Within HISS, SrAu4P2 (space group R-3m) is found to have a density of states within about 0.2 eV of the Fermi level of 0.100 states/eV per atom.

Within LDA, BaCu3O4 (space group Cmmm) (uniaxial [001] strain of +4.5%, laterally clamped) is found to have a net magnetic moment of 0.00 μB per atom.

CsAg2F3 (space group Immm) was studied in r²SCAN, where its volume equals 19.0 Å³ per atom.

Sr2ZnSbBi (space group Pmmn) was studied in HSE06, where its calculated smallest direct gap equals 0.284 eV.

Sr4As2HBr (space group R-3m) was studied in MGGAC, where its calculated smallest direct gap equals 2.233 eV.

TaW2Ga (space group P4/mmm) (using the TaV2Ga cell parameters) was studied in r²SCAN, where its resistivity from phonons at 300 K (in the basal plane) equals 29.86 μΩ cm, its resistivity from phonons at 300 K (along c) equals 13.93 μΩ cm, its electron-phonon coupling constant λ equals 0.451 and its electrons' mean free path at 300 K equals 5.253 nm.

Na2HfSO6 (space group R-3) was studied in MACE-MPA-0 (machine-learned potential), where its bulk modulus equals 173 GPa.

ZrPtPd2 (space group P4/mmm) was studied in vdW-DF2, where its calculated band gap equals 0.00 eV.

Ge3Si3C2 (space group Cm) was studied in r²SCAN, where its density of states within about 0.2 eV of the Fermi level equals 0.070 states/eV per atom.

NiCu2Al (space group P4/mmm) (on the lattice of TiCu2Al) was studied in LAK, where its density of states within about 0.2 eV of the Fermi level equals 0.481 states/eV per atom, its mean Fermi velocity equals 5.355 10⁵ m/s and its largest spin moment on one atom equals 0.000 μB.

CdHgSe2 (space group Cm) was studied in mBJ, where its calculated band gap equals 0.90 eV.

Within PBEsol+SOC, Ta2W2Co (space group I4/mmm) (remark: not the ground state) is found to have a net magnetic moment of 0.28 μB per atom.